According to r2SCAN molecular dynamics, the recoil ejection of RuCl from the surface of Cl-modified Ru(0001) (4.0 Cl nm⁻² added to the bare surface) (kick along the outward normal to the group fragment of 1 Ru and 1 Cl as a whole with ligands that it shared with its neighbours, which has 9 Ru-Ru and 2 Cl-Ru bonds to the surface and whose Ru lies 1.95 Å below the highest atom, 0.76 nm² cell at 0 K, one trajectory after a recoil of 9.425 eV) has a kinetic energy of the fragment of 1 Ru and 1 Cl along the normal (at 154.68 fs) of 1.04 eV, a kinetic energy of the fragment of 1 Ru and 1 Cl along the normal (at 199.32 fs) of 0.64 eV and a kinetic energy of the fragment of 1 Ru and 1 Cl along the normal (at 257.37 fs) of 0.41 eV.